First-principles data

1. α-quartz SiO2 in P3_221, substitutional chromium on the silicon site, net spin 1 μB at charge +1 and 2 μB at charge 0: HISS (remark: this method missed its lab check) (0/+) defect level above the top of the valence band 1.75 eV, (0/+) defect level below the bottom of the conduction band 7.22 eV
2. ordered In0.125Al0.875N in Cm, interstitial tungsten, an ordered alloy: r2SCAN with HSE06 band edges (remark: a lower state may be missing; spin-orbit coupling matters here, and is left out; less sure for a partly filled d or f shell; an unsure finite-size correction; the host's gap may be too narrow) (3+/4+) defect level above the top of the valence band 1.22 eV, (3+/4+) defect level below the bottom of the conduction band 3.31 eV, (2+/3+) defect level above the top of the valence band 2.10 eV, (2+/3+) defect level below the bottom of the conduction band 2.43 eV
3. ZrO2 in P4_2/nmc, substitutional scandium on the zirconium site: HSE06 hybrid DFT (remark: less sure for a partly filled d or f shell; the host's gap may be too narrow; not checked against measurements) (-/+) defect level above the top of the valence band 1.54 eV, (-/+) defect level below the bottom of the conduction band 4.19 eV
4. Nb on Hf's site in free-standing monolayer 1T-HfS2: r2SCAN+rVV10 with spin–orbit coupling (remark: such values missed their lab check) (2-/-) defect level above the top of the valence band 1.94 eV, (2-/-) defect level below the bottom of the conduction band -0.37 eV, charge-state transition energy E(-1/-2) on the absolute vacuum scale -4.71 eV
5. YAG (Y3Al5O12), substitutional tantalum on the aluminum site, on the 16a site with 6 O neighbours at a mean 1.92 Å: DD-RSH-CAM (remark: spin-orbit coupling matters here, and is left out; less sure for a partly filled d or f shell; a charge may not be stable; the host's gap may be too wide) (-/0) defect level above the top of the valence band 7.26 eV, (-/0) defect level below the bottom of the conduction band 0.83 eV
6. MgO in Fm-3m, interstitial P: r2SCAN with HSE06 band edges (remark: a lower state may be missing; the host's gap may be too narrow) (-/0) defect level above the top of the valence band 4.01 eV, (-/0) defect level below the bottom of the conduction band 2.53 eV
7. InGaZnO4 in P2/m, Zn on Ga's site next to a vacancy of O, with its cations ordered, on the O site with 2 Ga + 2 Zn neighbours at a mean 1.99 Å, net spin 1 μB at charge 0 and 0 μB at charge -1: r2SCAN meta-GGA (remark: one charge is never the lowest (negative U); one charge would lose its carrier to a band; this method missed its lab check) (-/0) defect level above the top of the valence band 1.88 eV, (-/0) defect level below the bottom of the conduction band -0.09 eV
8. CaF2 in Fm-3m, substitutional phosphorus on the fluorine site: HSE06 hybrid DFT (remark: the host's gap may be too narrow) (2+/4+) defect level above the top of the valence band 3.97 eV, (2+/4+) defect level below the bottom of the conduction band 5.48 eV, (+/2+) defect level above the top of the valence band 4.63 eV, (+/2+) defect level below the bottom of the conduction band 4.81 eV, (0/+) defect level above the top of the valence band 5.26 eV, (0/+) defect level below the bottom of the conduction band 4.18 eV
9. 2H-MoTe2 in P63/mmc, interstitial F: HSE06 hybrid DFT (remark: a lower state may be missing; this method missed its lab check) (-/+) defect level above the top of the valence band 0.21 eV, (-/+) defect level below the bottom of the conduction band 1.00 eV
10. β-Ga2O3 in C2/m, interstitial carbon, net spin 1 μB at charge -1 and 0 μB at charge -2: r2SCAN meta-GGA (remark: this method missed its lab check) (2-/-) defect level above the top of the valence band 2.95 eV, (2-/-) defect level below the bottom of the conduction band 0.08 eV
11. bixbyite In2O3, interstitial carbon: r2SCAN with HSE06 band edges + a hydrogenic model with r2SCAN's band mass (remark: a lower state may be missing; the host's gap may be too narrow) (+/2+) defect level above the top of the valence band 2.50 eV, (+/2+) defect level below the bottom of the conduction band 0.10 eV, (0/+) defect level above the top of the valence band 2.58 eV, (0/+) defect level below the bottom of the conduction band 0.03 eV
12. Si2CN4 in Aea2, interstitial magnesium: DD-RSH-CAM (remark: a lower state may be missing; the carriers may be the host's own; this method missed its lab check) (+/2+) defect level above the top of the valence band 4.15 eV, (+/2+) defect level below the bottom of the conduction band 3.32 eV
13. single Ti adatom on a freestanding 1T-ZrSe2 monolayer: HSE06 hybrid DFT (remark: a charge is only barely stable; such values missed their lab check) (-/0) defect level above the top of the valence band 1.17 eV, (-/0) defect level below the bottom of the conduction band 0.04 eV, charge-state transition energy E(0/-1) on the absolute vacuum scale -5.01 eV, (2-/-) defect level above the top of the valence band 1.42 eV, (2-/-) defect level below the bottom of the conduction band -0.21 eV, charge-state transition energy E(-1/-2) on the absolute vacuum scale -4.76 eV
14. wurtzite GaN in P63mc, interstitial F: DD-RSH-CAM (remark: a lower state may be missing; a charge may not be stable; this method missed its lab check) (0/+) defect level above the top of the valence band 1.08 eV, (0/+) defect level below the bottom of the conduction band 2.55 eV, (-/0) defect level above the top of the valence band 1.10 eV, (-/0) defect level below the bottom of the conduction band 2.54 eV
15. sapphire (Al2O3), silicon-vacancy pair (Si_Al–V_O), in its lowest form at each charge: r2SCAN meta-GGA (remark: not checked against measurements) (-/+) defect level above the top of the valence band 5.51 eV, pressure dependence of the (+1/-1) level above E_V, d(E_T − E_V)/dP 31 meV/GPa, pressure derivative of the (+1/-1) level depth below the conduction-band minimum 18 meV/GPa
16. wurtzite CdSe in P63mc, Y on Cd's site: HSE06 + a hydrogenic model with r2SCAN's band mass (remark: spin-orbit coupling matters here, and is left out; this method missed its lab check) (0/+) defect level above the top of the valence band 1.57 eV, (0/+) defect level below the bottom of the conduction band 0.02 eV